crystal & space group & case & method & remark & result & measured \\
\hline
MgZr4InC2 & P-6m2 & neutral Mg-on-Zr antisite (site 2 of 2), 32-atom cell & HSE & - & density of states within about 0.4 eV of the Fermi level 0.401 states/eV per atom & - \\
ZrPd9Au2 & P4/mmm & Cu substituting for Au, 1 in 4 & r²SCAN & - & density of states within about 0.4 eV of the Fermi level 0.794 states/eV per atom & - \\
monoclinic CaNiSi$_{2}$ & C2/c & $\mathrm{Pb_{Si}}$ defect (4-fold site), 1 in 16 & r2SCAN+rVV10+SOC & - & density of states within about 0.4 eV of the Fermi level 0.394 states/eV per atom & - \\
trigonal Rb$_{2}$NbF$_{6}$ & P$\bar{3}$m1 & $\mathrm{Cl_{F}}$ defect, 1 in 18 & SG4 & - & density of states within about 0.4 eV of the Fermi level 0.880 states/eV per atom & - \\
orthorhombic WMo$_{2}$VSe$_{8}$ & Pmm2 & neutral $\mathrm{Mo_{i}}$ defect, 24-atom cell & r2SCAN+rVV10 & doubtful: the cells may differ in a second way, such as a distortion that only some of them made, so their differences needn't come from the stated change & density of states within about 0.4 eV of the Fermi level 0.208 states/eV per atom & - \\
hexagonal UPdIn & P$\bar{6}$2m & - & HSE & - & density of states within about 0.4 eV of the Fermi level 0.475 states/eV per atom; spin polarisation near the Fermi level 10.83 %; largest spin moment on one atom 2.069 μB & ordered moment = 1.5 μB (ZrNiAl type, single crystal, for U, square-up +-++- structure below 8.5 K, neutron diffraction) \\
tetragonal Zr$_{2}$MnIr$_{2}$CuAl$_{2}$ & P$\bar{4}$m2 & - & LDA & - & density of states within about 0.4 eV of the Fermi level 0.524 states/eV per atom & - \\
TaSe2 & P-6m2 & Ru substituting for Ta (site 1 of 3), 1 in 16 & r²SCAN & doubtful: the cells may differ in a second way, such as a distortion that only some of them made, so their differences needn't come from the stated change & density of states within about 0.4 eV of the Fermi level 0.485 states/eV per atom & - \\
η2-AlCu & - & $\mathrm{Hg_{Al}}$ defect (next to 5 Al and 6 Cu), 1 in 15 & mBEEF & - & density of states within about 0.4 eV of the Fermi level 0.193 states/eV per atom & - \\
cubic CaLaCo$_{4}$ & F$\bar{4}$3m & neutral $\mathrm{V_{Ca}}$ defect, 24-atom cell & GGA-PBEsol & - & density of states within about 0.4 eV of the Fermi level 1.395 states/eV per atom; spin polarisation near the Fermi level -58.66 %; net spin moment of the cell 15.5 μB; largest spin moment on one atom 1.460 μB & - \\
tetragonal Hf$_{2}$ZrIr$_{9}$ & P4/mmm & $\mathrm{Na_{Hf}}$ defect, 1 in 4 & SOGGA & - & density of states within about 0.4 eV of the Fermi level 0.825 states/eV per atom & - \\
cubic NbMnNiAl & F$\bar{4}$3m & - & HSE12 & - & density of states within about 0.4 eV of the Fermi level 0.477 states/eV per atom & - \\
tetragonal Ta$_{4}$WRu$_{3}$ & I4/mmm & neutral $\mathrm{V_{Ru}}$ defect (14-fold site), 32-atom cell & HSE & - & density of states within about 0.4 eV of the Fermi level 0.462 states/eV per atom & - \\
La2CuO4 & Cmce & S substituting for O (6-fold site), 1 in 16 & r²SCAN & - & density of states within about 0.4 eV of the Fermi level 0.136 states/eV per atom & - \\
Ba2Ag4SnGe3 & P-4m2 & - & r²SCAN & - & density of states within about 0.4 eV of the Fermi level 0.482 states/eV per atom & - \\
hexagonal Sc$_{6}$RuBi$_{2}$ & P$\bar{6}$2m & neutral $\mathrm{Ru_{Bi}}$ defect, 27-atom cell & r2SCAN+SOC & - & density of states within about 0.4 eV of the Fermi level 0.902 states/eV per atom & - \\